First-principles data

Within r²SCAN, of the electrons alone, at long wavelengths, sodium thioantimonite (P213) is found to have a birefringence magnitude of 0.000 and a refractive index of 2.168.

WSn3O6 (P1) was studied in r²SCAN, of the electrons alone, at long wavelengths, where its birefringence magnitude equals 0.284 and its refractive index equals 2.670.

SnInCuSe4 (I-4) was studied in r²SCAN, of the electrons alone, at long wavelengths, where its birefringence magnitude equals 0.037 and its refractive index equals 3.034.

Within r²SCANh, of the electrons alone, at long wavelengths, WLa6O12 (R-3) is found to have a birefringence magnitude of 0.053 and a refractive index of 2.040.

Within HSE06, on the structure from r²SCAN+U, of the electrons alone, at long wavelengths, NiAs2O4 (P42/mbc) is found to have a birefringence magnitude of 0.133 and a refractive index of 1.977.

TaGaSrO5 (C2/c) was studied in r²SCANh, of the electrons alone, at long wavelengths, where its birefringence magnitude equals 0.052 and its refractive index equals 1.926.

GaGeO3 (P-31m) was studied in r²SCANh, of the electrons alone, at long wavelengths, where its birefringence magnitude equals 0.064 and its refractive index equals 1.880.

Mg4CdTe5 (I-4) was studied in HSEsol, of the electrons alone, at long wavelengths, where its birefringence magnitude equals 0.000 and its refractive index equals 2.321.